DFT results

GaRu3Sc4 (10-10) (R-3m, rhombohedral) (6.5 Å slab) was studied in WC, where its work function equals 3.16 eV. Within PBEsol, ZnGdAsO (P4/nmm, tetragonal) is found to have a largest spin moment on one atom of 6.833 μB. Co2IrPdSi2 (P-4m2) was studied in MACE-MPA-0 (machine-learned potential), where its volume equals 13.8 Å³/atom. Within r2SCAN+D3(BJ), sulfur on the tellurium site in stannite SnHgCu2Te4 (site fraction 1/16) is found to have a calculated gap between filled and empty levels of 0.000 eV.